α-quartz SiO₂(101̄0) surface with 7.6 vicinal Si-OH groups per nm², etch step (*O)2SiF2 + Cl2(g) → (*O)SiClF2 + *OCl (Cl2 breaking the Si-O back bond; once the site has reacted with 1 HF), in-plane cell area of 1.31 nm² by RPBE//r²SCAN+rVV10 (remark: r2SCAN+rVV10 missed its lab check on barriers; a lower path may exist) → activation barrier relative to the adsorbed reactants 2.95 eV, E(TS) − E(separated reactants) 3.09 eV, activation energy of the reverse reaction 0.43 eV, effective activation energy E_a,eff (greatest rise from any state to any later state) 3.09 eV
otherwise clean Ge(001)-2×1, reaction I* + H* → HI(g) (recombinative desorption) at neighbouring atoms of two dimers in one row (Ge-I and Ge-H), 2.56 nm² cell by r²SCAN+rVV10 (remark: this method missed its lab check on barriers; no saddle was found) → forward activation energy 2.11 eV